Computed values

With r²SCAN molecular dynamics, we obtain for the recoil ejection of C from the surface of self-standing graphene sheet (kick along the outward normal to the C atom, which has 3 C-C bonds to the surface and is outermost, 3.91 nm² cell at 0 K, one trajectory after a recoil of 21.82 eV) a magnetisation integrated within the C's atomic spheres at t = 2.92 fs of 0.00 Bohr magnetons, a magnetisation integrated within the C's atomic spheres at t = 6.14 fs of 0.00 Bohr magnetons, a magnetisation integrated within the C's atomic spheres at t = 9.32 fs of 0.00 Bohr magnetons, a magnetisation integrated within the C's atomic spheres at t = 14.07 fs of 0.00 Bohr magnetons, a magnetisation integrated within the C's atomic spheres at t = 20.46 fs of 0.80 Bohr magnetons and a magnetisation integrated within the C's atomic spheres at t = 27.24 fs of 0.92 Bohr magnetons.